First-principles data

When the band of the bend of OH bonded to Si (the lower in wavenumber of 2 such; 2 modes per cell) at the reacting site after the step O-HfCl3* + N2H4 → O-HfCl2(NHNH2)* + HCl (earlier: HfCl4 binds at O-H and loses Cl as HCl) on alpha-cristobalite SiO2 (101) surface carrying 4.9 × 10¹⁴ single silanols/cm² (1.6 nm² surface cell) is calculated with rev-vdW-DF2 (remark: not checked against measurements; the product may have lower forms; less sure, as it couples to atoms that were held), the infrared intensity per cell for polarization perpendicular to the surface is 54 km/mol.